DFT results

With DFT-r2SCAN, we obtain for hexagonal Ni$_6$Pt$_2$LaCaB$_2$ (space group P6/mmm, No. 191) (+2% (0001) biaxial strain, out-of-plane dimension fixed) a spectral reflectance at 589 nm of 55.26 %, a RI at 589 nm of 3.396, an imaginary part of the refractive index at 589 nm of 3.322, a RI at 193 nm of 1.368 and an imaginary part of the refractive index at 193 nm of 1.764.

With DFT-r2SCAN, we obtain for orthorhombic GaV$_3$C (space group Cmcm, No. 63) (under an applied pressure of 3 GPa) a spectral reflectance at 589 nm of 52.41 %, a RI at 589 nm of 3.406, an imaginary part of the refractive index at 589 nm of 3.036, a RI at 193 nm of 1.937 and an imaginary part of the refractive index at 193 nm of 2.353.

As measured, unstrained MoMnO4 (C2/m) has a refractive index of 2.11 (mean index, strongly birefringent). With DFT-PBEsol, we obtain for wolframite-type MoMnO$_4$ (fixed MgMoO$_4$ cell) a spectral reflectance at 589 nm of 23.14 %, a RI at 589 nm of 2.042, an imaginary part of the refractive index at 589 nm of 1.172, a RI at 193 nm of 1.657 and an imaginary part of the refractive index at 193 nm of 1.273.

With TASK, we obtain for alpha-Ta$_2$C a spectral reflectance at 589 nm of 50.36 %, a RI at 589 nm of 3.520, an imaginary part of the refractive index at 589 nm of 2.817, a RI at 193 nm of 2.198 and an imaginary part of the refractive index at 193 nm of 2.092.

Calculations on Mg3IrO6 (space group R-3) (-1% biaxial strain in the (0001) plane) with DFT-r2SCAN yield a spectral reflectance at 589 nm of 30.94 %, a RI at 589 nm of 1.692, an imaginary part of the refractive index at 589 nm of 1.598, a RI at 193 nm of 2.136 and an imaginary part of the refractive index at 193 nm of 1.285.

Calculations on tetragonal La$_5$As$_4$Bi (space group I4/mmm, No. 139) with revTPSS yield a spectral reflectance at 589 nm of 34.67 %, a RI at 589 nm of 3.065, an imaginary part of the refractive index at 589 nm of 1.497, a RI at 193 nm of 1.340 and an imaginary part of the refractive index at 193 nm of 2.198.

Calculations on hexagonal Sc$_3$SiN$_2$ (space group P6$_3$/mmc, No. 194) (under an applied pressure of 6 GPa) with DFT-PBEsol yield a spectral reflectance at 589 nm of 50.76 %, a RI at 589 nm of 2.876, an imaginary part of the refractive index at 589 nm of 2.888, a RI at 193 nm of 1.993 and an imaginary part of the refractive index at 193 nm of 1.721.

Calculations on tetragonal Pd$_5$YSe (space group P4/mmm, No. 123) (under uniaxial strain of +1.5% in the [001] direction) with DFT-PBEsol yield a spectral reflectance at 589 nm of 54.90 %, a RI at 589 nm of 3.341, an imaginary part of the refractive index at 589 nm of 3.284, a RI at 193 nm of 1.373 and an imaginary part of the refractive index at 193 nm of 1.668.

Calculations on cubic Pt$_4$YBa (space group F$\bar{4}$3m, No. 216) with DFT-r2SCAN yield a spectral reflectance at 589 nm of 59.62 %, a RI at 589 nm of 2.805, an imaginary part of the refractive index at 589 nm of 3.647, a RI at 193 nm of 1.809 and an imaginary part of the refractive index at 193 nm of 1.705.

Calculations on hexagonal Ga$_2$CoHf$_6$ (space group P$\bar{6}$2m, No. 189) (under an applied pressure of 16 GPa) with OFR2 yield a spectral reflectance at 589 nm of 50.84 %, a RI at 589 nm of 3.396, an imaginary part of the refractive index at 589 nm of 2.882, a RI at 193 nm of 1.683 and an imaginary part of the refractive index at 193 nm of 2.337.

With DFT-r2SCAN, we obtain for hexagonal CdHf$_4$C$_2$As (space group P$\bar{6}$m2, No. 187) a spectral reflectance at 589 nm of 44.11 %, a RI at 193 nm of 1.992 and an imaginary part of the refractive index at 193 nm of 1.771.

With DFT-r2SCAN, we obtain for Hf4ZrRh (space group P4/mmm) (-1% uniaxial strain along [001]) a spectral reflectance at 589 nm of 50.44 %, a RI at 589 nm of 3.044, an imaginary part of the refractive index at 589 nm of 2.866, a RI at 193 nm of 1.482 and an imaginary part of the refractive index at 193 nm of 2.160.

Calculations on tetragonal Ir$_6$CrTa (space group P4/mmm, No. 123) with EV93 yield a spectral reflectance at 589 nm of 61.53 %, an imaginary part of the refractive index at 589 nm of 4.062, a RI at 193 nm of 1.049 and an imaginary part of the refractive index at 193 nm of 2.216.

As measured, MgSiO3 (clinoenstatite, P21/c) at ambient pressure has a refractive index of 1.654 (at 589 nm). With TASK, we obtain for MgSiO$_3$ post-perovskite (under an applied pressure of 1.5 GPa) a spectral reflectance at 589 nm of 6.101 %, a RI at 589 nm of 1.656, an imaginary part of the refractive index at 589 nm of 0.000, a RI at 193 nm of 1.761 and an imaginary part of the refractive index at 193 nm of 0.000.

Measurements on unstrained Nb (Im-3m) find a refractive index of 2.83 (at 632.8 nm). Calculations on Nb (ε$_{biax}$ = +0.8% in the (110) plane) with AM05 yield a spectral reflectance at 589 nm of 55.59 %, a RI at 589 nm of 3.259, an imaginary part of the refractive index at 589 nm of 3.349, a RI at 193 nm of 0.716 and an imaginary part of the refractive index at 193 nm of 2.723.

Calculations on orthorhombic NiPt$_5$ (space group Cmmm, No. 65) with DFT-r2SCAN yield a spectral reflectance at 589 nm of 74.69 %, a RI at 589 nm of 2.249, a RI at 193 nm of 1.310 and an imaginary part of the refractive index at 193 nm of 1.317.

Calculations on trigonal NiPt$_2$ (space group P$\bar{3}$m1, No. 164) with SOGGA11 yield a spectral reflectance at 589 nm of 72.26 %, a RI at 589 nm of 2.222, an imaginary part of the refractive index at 589 nm of 4.654, a RI at 193 nm of 1.512 and an imaginary part of the refractive index at 193 nm of 1.383.

With DFT-r2SCAN, we obtain for orthorhombic Ag$_4$CaP$_2$ (space group Cmmm, No. 65) a spectral reflectance at 589 nm of 46.45 %, a RI at 589 nm of 2.867, an imaginary part of the refractive index at 589 nm of 2.542, a RI at 193 nm of 1.345 and an imaginary part of the refractive index at 193 nm of 1.640.

Calculations on tetragonal Ge$_2$SiN$_4$ (space group I$\bar{4}$2d, No. 122) with G0W0+BSE yield a spectral reflectance at 589 nm of 14.43 % and a RI at 589 nm of 2.225.

With SCAN, we obtain for orthorhombic RhNi$_5$MnTa (space group Pmmm, No. 47) a spectral reflectance at 589 nm of 61.99 %, a RI at 589 nm of 4.743, an imaginary part of the refractive index at 589 nm of 4.115, a RI at 193 nm of 1.210 and an imaginary part of the refractive index at 193 nm of 2.207.

With DFT-PBEsol, we obtain for tetragonal PbIrBa (space group P4/nmm, No. 129) a spectral reflectance at 589 nm of 48.80 %, a RI at 589 nm of 2.522, an imaginary part of the refractive index at 589 nm of 2.702, a RI at 193 nm of 1.228 and an imaginary part of the refractive index at 193 nm of 1.932.

With DFT-PBEsol, we obtain for trigonal Mn$_8$CrW$_3$ (space group P3m1, No. 156) a spectral reflectance at 589 nm of 62.64 %, a RI at 589 nm of 3.418, an imaginary part of the refractive index at 589 nm of 4.133, a RI at 193 nm of 0.987 and an imaginary part of the refractive index at 193 nm of 2.692.

With r²SCAN+rVV10, we obtain for rhombohedral WAg$_2$Br$_6$ (space group R$\bar{3}$, No. 148) (+1.5% (0001) biaxial strain, out-of-plane dimension fixed) a spectral reflectance at 589 nm of 14.29 %, a RI at 589 nm of 1.976, an imaginary part of the refractive index at 589 nm of 0.604, a RI at 193 nm of 2.360 and an imaginary part of the refractive index at 193 nm of 0.986.

Calculations on YHf4Ni5 (space group P4/mmm) with DFT-PBEsol (remark: doubtful: two programs disagree under PBEsol) yield a spectral reflectance at 589 nm of 45.80 %, a RI at 589 nm of 2.592, an imaginary part of the refractive index at 589 nm of 2.495 and an imaginary part of the refractive index at 193 nm of 2.419.